- Sr2Cu4Sb3As (P-4m2): DFT (r2SCAN) mean Bader basin volume V_Bader of Sr 19.1 Å³, mean Bader basin volume V_Bader of Cu 16.1 Å³, mean Bader basin volume V_Bader of Sb 29.2 Å³, mean Bader basin volume V_Bader of As 24.3 Å³
- Ho6CoBi2 (P-62m): r2SCAN+rVV10 mean Bader basin volume V_Bader of Ho 21.4 Å³, mean Bader basin volume V_Bader of Co 31.1 Å³, mean Bader basin volume V_Bader of Bi 40.5 Å³
- NbNiCu (Imm2): DFT (r2SCAN) mean Bader basin volume V_Bader of Nb 13.7 Å³, mean Bader basin volume V_Bader of Ni 13.1 Å³, mean Bader basin volume V_Bader of Cu 12.8 Å³
- RbTlPb2I6 (R3): r2SCAN+rVV10 mean Bader basin volume V_Bader of Rb 30.7 Å³, mean Bader basin volume V_Bader of Tl 35.6 Å³, mean Bader basin volume V_Bader of Pb 26.7 Å³, mean Bader basin volume V_Bader of I 54.3 Å³
- Mg2(AsO4)F (Cc): DFT (r2SCAN) mean Bader basin volume V_Bader of Mg 4.9 Å³, mean Bader basin volume V_Bader of As 7.3 Å³, mean Bader basin volume V_Bader of O 15.3 Å³, mean Bader basin volume V_Bader of F 14.9 Å³
- AlRhO2 (P63/mmc): DFT (r2SCAN) mean Bader basin volume V_Bader of Al 3.0 Å³, mean Bader basin volume V_Bader of Rh 15.4 Å³, mean Bader basin volume V_Bader of O 10.9 Å³
- NbPd9Cu2 (P4/mmm): DFT (r2SCAN) mean Bader basin volume V_Bader of Nb 12.3 Å³, mean Bader basin volume V_Bader of Pd 15.5 Å³, mean Bader basin volume V_Bader of Cu 11.5 Å³
- CoTaSe2 (P21/c): r2SCAN+rVV10 mean Bader basin volume V_Bader of Co 11.5 Å³, mean Bader basin volume V_Bader of Ta 13.6 Å³, mean Bader basin volume V_Bader of Se 26.3 Å³
- Sr2MgIn4Ga3 (P-4m2): DFT (r2SCAN) mean Bader basin volume V_Bader of Sr 21.3 Å³, mean Bader basin volume V_Bader of Mg 8.5 Å³, mean Bader basin volume V_Bader of In 31.5 Å³, mean Bader basin volume V_Bader of Ga 25.6 Å³
- Ba2Pd12Sn7 (P-3): DFT (r2SCAN) mean Bader basin volume V_Bader of Ba 24.9 Å³, mean Bader basin volume V_Bader of Pd 20.3 Å³, mean Bader basin volume V_Bader of Sn 19.4 Å³
- ZrAt2 (P21/m): r2SCAN+rVV10 mean Bader basin volume V_Bader of Zr 18.5 Å³, mean Bader basin volume V_Bader of At 42.9 Å³
- BaMnSiSe4 (P21/m): r2SCAN+rVV10 mean Bader basin volume V_Bader of Ba 27.8 Å³, mean Bader basin volume V_Bader of Mn 13.9 Å³, mean Bader basin volume V_Bader of Si 7.9 Å³, mean Bader basin volume V_Bader of Se 33.8 Å³
- Mn8O21 (P-1): r2SCAN+U mean Bader basin volume V_Bader of Mn 7.5 Å³, mean Bader basin volume V_Bader of O 15.2 Å³
- Tl2PbHfS4 (C2/c): r2SCAN+rVV10 mean Bader basin volume V_Bader of Tl 28.9 Å³, mean Bader basin volume V_Bader of Pb 23.8 Å³, mean Bader basin volume V_Bader of Hf 12.6 Å³, mean Bader basin volume V_Bader of S 26.9 Å³
- Sc4ZnGaAl2 (R-3m): DFT (r2SCAN) mean Bader basin volume V_Bader of Sc 12.5 Å³, mean Bader basin volume V_Bader of Zn 22.6 Å³, mean Bader basin volume V_Bader of Ga 26.1 Å³, mean Bader basin volume V_Bader of Al 26.3 Å³
- Eu4Re6O19 (I23): DFT (r2SCAN) mean Bader basin volume V_Bader of Eu 17.2 Å³, mean Bader basin volume V_Bader of Re 9.9 Å³, mean Bader basin volume V_Bader of O 12.8 Å³
- Ca3Pa2MgP6 (C2/m): DFT (r2SCAN) mean Bader basin volume V_Bader of Ca 13.8 Å³, mean Bader basin volume V_Bader of Pa 20.0 Å³, mean Bader basin volume V_Bader of Mg 6.6 Å³, mean Bader basin volume V_Bader of P 32.2 Å³
- Y2Ru3Pt (R-3m): DFT (r2SCAN) mean Bader basin volume V_Bader of Y 14.3 Å³, mean Bader basin volume V_Bader of Ru 18.9 Å³, mean Bader basin volume V_Bader of Pt 21.9 Å³
- La2ScHfPt2 (Ibam): DFT (r2SCAN) mean Bader basin volume V_Bader of La 26.2 Å³, mean Bader basin volume V_Bader of Sc 11.8 Å³, mean Bader basin volume V_Bader of Hf 15.6 Å³, mean Bader basin volume V_Bader of Pt 35.6 Å³
- SrScSi4N7 (P63mc): DFT (r2SCAN) mean Bader basin volume V_Bader of Sr 16.5 Å³, mean Bader basin volume V_Bader of Sc 8.5 Å³, mean Bader basin volume V_Bader of Si 3.3 Å³, mean Bader basin volume V_Bader of N 15.2 Å³
- Ti4RuAg (P4/mmm): DFT (r2SCAN) mean Bader basin volume V_Bader of Ti 13.5 Å³, mean Bader basin volume V_Bader of Ru 20.9 Å³, mean Bader basin volume V_Bader of Ag 22.4 Å³
- FrBO2 (R-3c): DFT (r2SCAN) mean Bader basin volume V_Bader of Fr 39.7 Å³, mean Bader basin volume V_Bader of B 1.9 Å³, mean Bader basin volume V_Bader of O 18.9 Å³
- V15WFe4 (P4/mmm): DFT (r2SCAN) mean Bader basin volume V_Bader of V 11.8 Å³, mean Bader basin volume V_Bader of W 20.2 Å³, mean Bader basin volume V_Bader of Fe 15.4 Å³
- Eu2PdSi3 (P6/mmm): DFT (r2SCAN) mean Bader basin volume V_Bader of Eu 19.5 Å³, mean Bader basin volume V_Bader of Pd 24.2 Å³, mean Bader basin volume V_Bader of Si 21.7 Å³
- BaSnS3 (Cmcm): r2SCAN+rVV10 mean Bader basin volume V_Bader of Ba 24.6 Å³, mean Bader basin volume V_Bader of Sn 15.2 Å³, mean Bader basin volume V_Bader of S 27.4 Å³
- La4SbAs2P (P2/m): r2SCAN+rVV10 mean Bader basin volume V_Bader of La 23.3 Å³, mean Bader basin volume V_Bader of Sb 41.5 Å³, mean Bader basin volume V_Bader of As 36.3 Å³, mean Bader basin volume V_Bader of P 35.4 Å³
- CaNi2Pt (R-3m): DFT (r2SCAN) mean Bader basin volume V_Bader of Ca 12.5 Å³, mean Bader basin volume V_Bader of Ni 14.6 Å³, mean Bader basin volume V_Bader of Pt 20.8 Å³
- NbAu4Zn3 (P4/mmm): DFT (r2SCAN) mean Bader basin volume V_Bader of Nb 14.6 Å³, mean Bader basin volume V_Bader of Au 19.9 Å³, mean Bader basin volume V_Bader of Zn 11.5 Å³
- Pd2In2Bi (P4/mbm): DFT (r2SCAN) mean Bader basin volume V_Bader of Pd 19.9 Å³, mean Bader basin volume V_Bader of In 18.2 Å³, mean Bader basin volume V_Bader of Bi 25.7 Å³
- Ca2CoSi2O7 (P-421m): r2SCAN+U mean Bader basin volume V_Bader of Ca 12.5 Å³, mean Bader basin volume V_Bader of Co 10.7 Å³, mean Bader basin volume V_Bader of Si 2.9 Å³, mean Bader basin volume V_Bader of O 16.0 Å³
- Y8Mg (Fmmm): DFT (r2SCAN) mean Bader basin volume V_Bader of Y 31.5 Å³, mean Bader basin volume V_Bader of Mg 34.5 Å³
- Nb2Pd8Ga (Immm): DFT (r2SCAN) mean Bader basin volume V_Bader of Nb 12.9 Å³, mean Bader basin volume V_Bader of Pd 16.8 Å³, mean Bader basin volume V_Bader of Ga 11.2 Å³